{"compound": "NaSr23MnW7N32", "space_group": "#8", "method": "r²SCANh", "volume per atom [Å3/atom]": 18.9}
{"compound": "Be4ON2", "space_group": "R3m", "method": "r²SCAN+rVV10", "formation enthalpy [eV/atom]": -1.72}
{"compound": "Cs6SnO", "space_group": "#160", "method": "r²SCAN+rVV10", "remark": "the magnetic order is undecided", "net magnetic moment μ [Bohr magnetons per atom]": 0.25}
{"compound": "Ni3Ru2Al6", "space_group": "#71", "system": "(112) face, spin-paired calculation", "method": "LDA", "work function [eV]": 4.73}